Computed values

Task: estimate the r²SCAN result for EuPdCd in Pnma.
Answer: interband imaginary permittivity ε″ at 3 eV 9.1 and interband imaginary permittivity ε″ at 5 eV 4.1

Q: What does r2SCAN+rVV10 give for RbTmMgTe$_{3}$ in Cmcm, #63?
A: The energy separation between the two highest valence bands is 0.00 eV.

Q: What does r2SCAN+U+rVV10 shifted to the HSE06 gap give for BaMnSn2F8 in P-1?
A: The refractive index extrapolated to infinite wavelength is 1.74, the ion-clamped dielectric constant is 3.02, the refractive index at a wavelength of 589 nm is 1.77, the long-wavelength birefringence is 0.072, the Δn(589 nm) is 0.092 and the Abbe value is 29.

Task: estimate the r²SCAN result for La10Ge4N3 in I4/mmm.
Answer: interband imaginary permittivity ε″ at 0.5 eV 41, interband imaginary permittivity ε″ at 0.75 eV 30, interband imaginary permittivity ε″ at 1 eV 13, interband imaginary permittivity ε″ at 1.25 eV 8.4, interband imaginary permittivity ε″ at 1.5 eV 12 and interband imaginary permittivity ε″ at 2 eV 14

Q: What does r2SCAN+U give for Sr$_{2}$LaWO$_{6}$ in C2/m, #12?
A: The effective mass of holes at 5° to the c-axis is 3.9 m₀, the effective hole mass parallel to b is 4.2 m₀ and the m* of holes at 5° from the normal to (100) is 31 m₀.

Task: estimate the r2SCAN+U result for Na$_{2}$SrCoV$_{2}$O$_{8}$ in P2$_{1}$/c, #14.
Answer: absolute difference between majority- and minority-spin VBM energies 0.17 eV and opposite-spin conduction band edge above the CBM 0.36 eV

Task: estimate the r²SCAN result for SrNi$_{9}$P$_{5}$ in P6$_{3}$/mmc, #194.
Answer: interband ε$_{2}$ averaged over 800–2500 nm 26

Task: estimate the r2SCAN+rVV10 shifted to the HSE06 gap result for C$_{4}$H$_{10}$CdCl$_{4}$F$_{6}$N$_{2}$ in C2/c, #15.
Answer: refractive index n at 589 nm for polarisation normal to (100) 1.61, n$_{c}$(589 nm) 1.63 and real part of the refractive index for E ∥ b at 589 nm 1.64

Q: What does r²SCAN give for Na$_{3}$Cu$_{2}$IrO$_{6}$ in C2/m, #12?
A: The splitting between the top valence band and the next same-spin band is 0.06 eV.

Q: What does r²SCAN give for AgTa$_{3}$S$_{6}$ in P6$_{3}$/mcm, #193 (remark: metallic, and in good metals electrons carry most of the heat)?
A: The ratio of bulk modulus to shear modulus is 2.21, the compressional wave velocity is 3.85 km/s, the transverse acoustic velocity is 2.04 km/s, the average elastic wave velocity v$_{m}$ is 2.29 km/s, the θ$_{Debye}$ is 251 K and the minimum lattice thermal conductivity is 0.60 W/(m K).

Task: estimate the r²SCAN result for Sc$_{2}$Pd$_{3}$Al in P$\bar{3}$m1, #164.
Answer: volume per atom 16.6 Å³ per atom

Task: estimate the r²SCAN result for MgPt$_{7}$Sn$_{2}$P$_{2}$ in I4/mmm, #139.
Answer: EFG tensor eigenvalue V$_{zz}$ for P -2.43 ×10²¹ V/m² and EFG asymmetry (P) 0.00

Q: What does r2SCAN+rVV10 give for MnH2Se2 in C2/m, #12?
A: The μ_Mn is 3.22 μ_B and the μ_Se is -0.14 μ_B.

Task: estimate the r²SCAN result for Rb2Ag2ZrSe2S2 in C2.
Answer: r2SCAN band gap without spin-orbit coupling 2.28 eV

Task: estimate the r²SCAN result for SrPd$_{3}$P in Cm, #8.
Answer: bulk resistivity times mean free path along the axis where the product is largest 41.5 ×10⁻¹⁶ Ω m²

Task: estimate the r²SCAN result for Ni$_{2}$Pt in C2/m, #12.
Answer: orbital-resolved DOS at E$_{F}$ for Ni 3d (eV⁻¹ per Ni atom) 1.42 and orbital-resolved DOS at E$_{F}$ for Pt 5d (eV⁻¹ per Pt atom) 0.52